1. OH-terminated amorphous Al2O3 (7.2 OH nm⁻²), Mo atom (bonded to 4 N) of intact adsorbed Mo(NtBu)2(NMe2)2, coverage 0.45 × 10¹⁴ cm⁻²: r2SCAN ΔSCF on r2SCAN+rVV10 geometries (remark: not checked against measurements; one small patch, and a learned potential made the glass; the surface is metastable, as it has a lower form; at best metastable, as a reacted form is lower; a bond of the surface opens; less sure for a transition metal in a compound) core-level Mo 3d5/2 binding-energy shift (relative to Mo bonded to 4 N in gaseous Mo(NtBu)2(NMe2)2) 0.69 eV, initial-state part of the Mo 3d5/2 shift (relative to Mo bonded to 4 N in gaseous Mo(NtBu)2(NMe2)2) 1.37 eV, final-state (screening) part of the Mo 3d5/2 shift (relative to Mo bonded to 4 N in gaseous Mo(NtBu)2(NMe2)2) -0.68 eV
2. α-cristobalite SiO2 (101) with silanol number αOH = 4.9 nm⁻² (single silanols), Mo atom (bonded to 5 Cl, and to O of the surface) of intact adsorbed MoCl5, coverage 0.61 × 10¹⁴ cm⁻²: r2SCAN ΔSCF on r2SCAN+rVV10 geometries (remark: not checked against measurements; about the mean of a spin-split line; less sure for a transition metal in a compound) Mo 3d5/2 XPS binding-energy shift relative to Mo bonded to 6 C in gas-phase molybdenum hexacarbonyl 3.41 eV, initial-state part of the Mo 3d5/2 shift (relative to Mo bonded to 6 C in gaseous hexacarbonylmolybdenum) 4.17 eV, final-state (screening) part of the Mo 3d5/2 shift (relative to Mo bonded to 6 C in gaseous hexacarbonylmolybdenum) -0.76 eV
3. amorphous Ta2O5 with 4.7 OH per nm², Mo atom (bonded to 2 O and 2 Cl, and to 2 O of the surface) of intact adsorbed MoO2Cl2, coverage 0.79 per nm²: PBEsol ΔSCF on r2SCAN+rVV10 geometries (remark: not checked against measurements; one small patch, and a learned potential made the glass; the surface is metastable, as it has a lower form; less sure, as electrons probably drifted into a level that the hole pulls down; less sure for a transition metal in a compound) Mo 3d5/2 core-level shift relative to Mo bonded to 2 O and 2 Cl in gas-phase MoO2Cl2 -2.24 eV
4. H-terminated Ge(111) (one H per top-layer Ge atom), Mo atom (in ClMoO2; bonded to 2 O and Cl, and to Ge of the surface) of the adsorbed product of the step Ge-H* + MoO2Cl2 → Ge-MoO2Cl* + HCl, coverage 0.80 × 10¹⁴ cm⁻²: r2SCAN ΔSCF on r2SCAN+rVV10 geometries (remark: not checked against measurements; the product may have lower forms; less sure, as electrons probably drifted into a level that the hole pulls down; less sure for a transition metal in a compound) Mo 3d5/2 core-level shift relative to Mo bonded to 2 O and 2 Cl in gas-phase MoO2Cl2 -4.25 eV, final-state term of ΔEB(Mo 3d5/2) relative to Mo coordinated to 2 O and 2 Cl in gaseous MoO2Cl2 -2.92 eV